DFT results

ScZn2(10-10) in No. 194, thickness t = 13.5 Å by optPBE-vdW => vacuum work function 3.61 eV